freestanding (100)-oriented ZrO2 thin film 6 cation layers thick, cut from the ferroelectric orthorhombic Pca2_1 phase, polar axis ∥ c, uncapped, 1×2 cell, Zr-site Ga doping in the first subsurface cation plane, 2 Ga and 1 O vacancy per 51 Å² by one-shot HSE06 on r²SCAN+rVV10 orbitals and geometries (remark: the same calculation in r2SCAN+rVV10 missed its lab check; includes the doped film's leaving its phase; the doped film is only metastable with the dopants in the middle) → Ga segregation energy relative to the film centre, negative when favourable -0.739 eV per Ga
W on Te's site in free-standing monolayer 2H-MoTe2 by HSE (remark: a lower bound, as the guest's own compounds aren't counted; not checked against measurements) → E_form of the neutral defect, Mo-rich, W reference: bcc bulk 4.30 eV, E_form of the neutral defect, Te-rich, W reference: bcc bulk 4.80 eV
NiSi (space group Pnma), interstitial O, having pushed one Ni off its site by r²SCAN (remark: another form may be the real one; another form has nearly the same energy) → O offset from the closest perfect-lattice Ni site 1.17 angstrom
AlN, Li–Sc defect pair (Li_Al–Sc_Al), charge +1, spin 3/2, about Cs symmetry, nucleus: Al with 4 N at 1.87 to 1.89 Å, 5.1 Å from the atom with the most spin, mean of 2 alike by PBEsol on HSE06 geometries → ²⁷Al CQ 2.94 MHz, net spin within the atom's Voronoi cell 0.000 electrons
O vacancy near the amorphous SiO2/β-Ga2O3(-201) interface, at a depth of 5.8 Å in amorphous SiO2 from interface 2, 2-fold coordinated by Si by HSE (remark: one site in one model; this method missed its lab check) → a_iso (29Si, atom with the most spin, q = +1) -1142.9 MHz
GaN, As–Fe defect pair (As_N–Fe_Ga), charge -1, spin 2, about C1 symmetry, nucleus: As with 3 Ga at 2.26 Å and 1 Fe at 2.31 Å, part of the defect, 2.31 Å from the atom with the most spin by DD-PBE0 on HSE06 geometries (remark: the isotropic part lacks core polarization) → A_iso(⁷⁵As) 75.6 MHz, b(⁷⁵As) (anisotropic hf term, A∥ = a + 2b) 2.91 MHz
the reaction MoCp2Cl2* → Mo(cyclo[CCHCHCHCH])CpCl2* + H* on Mo(110) precovered with 9.1 NH per nm², 1.75 nm² cell by rev-vdW-DF2 (remark: this method missed its lab check on clean surfaces' barriers; the layer has a lower arrangement that the search missed; the layer rearranges into a higher form than its reference, and a lower one may exist; the barrier may be too low, as DFT didn't follow the whole path; any barrier to entering the layer is left out) → Ea,app (from the gas-phase reactant) -1.27 eV
elementary step SiCl2* → SiCl* + Cl* on the Cl-precovered (4.4 per nm²) Si-terminated Mo3Si(110) surface, simulation cell of 1.35 nm² in the surface plane by harmonic transition-state theory on RPBE//rev-vdW-DF2 (remark: any barrier to entering the layer is left out) → log₁₀ of the reaction probability per gas-surface collision at 300 °C, without blocking by the layer 0.0
M-phase (P21/c) ZrO2 (001) film with 6 layers of metal ions and vacuum on both sides, bare 2×1 supercell of 54 Å² with 1 Y substituting for Zr and 1 interstitial H, dopants in cation layer 2 from the surface by PBEsol on r²SCAN+rVV10 geometries (remark: the same calculation in r2SCAN+rVV10 missed its lab check) → energy change on moving Y from the middle of the film to this layer (negative if favorable) -0.664 eV per Y
amorphous Ga-Zn-O with Ga:Zn = 2:1, O atom (of a hydroxyl; neighbours Zn at 1.91 Å (which has 4 O), Ga at 2.03 Å (5 O); H at 0.974 Å; 0.97 Å from the defect) at interstitial H (charge +1; as a hydroxyl; nearest metals Zn at 2.4 Å, Zn at 2.5 Å, Ga at 2.6 Å, Zn at 2.7 Å and Ga at 3.0 Å) by r²SCAN with half a core hole (remark: such values missed their lab check; a learned potential made the glass; includes a lasting rearrangement of the glass) → O K-edge XAS onset shift vs. the same atom in the defect-free structure 1.56 eV, defect-induced shift of the same atom's O K-edge absorption centroid 0.79 eV
amorphous mixed oxide of indium, gallium and zinc in the atomic proportions 3:1:1, In atom (bonded to 6 O at 2.04 to 2.53 Å), non-defective cell, melt-quench realization 7 by r²SCAN with semicore states (remark: such values missed their lab check, which had only other elements; a learned potential made the glass) → ¹¹⁵In quadrupolar coupling constant C_Q -347 MHz
gaseous SnMe3(dmp), name: (3-dimethylaminopropyl)trimethyltin by binary-encounter-Bethe (BEB) theory on Hartree-Fock orbitals with an ωB97M-V threshold (remark: this method missed its lab check) → maximum of the total ionization cross section σ_ion(E) for electron collisions 28.4 Å²